r²SCAN molecular dynamics predicts that the recoil ejection of O from the surface of bare tetragonal SrTiO3(001), SrO-ended (kick along the outward normal to the O atom, which has 1 O-Ti and 4 O-Sr bonds to the surface and is outermost, 1.21 nm² cell at 0 K) (remark: not checked against measurements) has an estimated asymptotic outward kinetic energy of O for an initial recoil energy of 12.47 eV of 3.05 eV.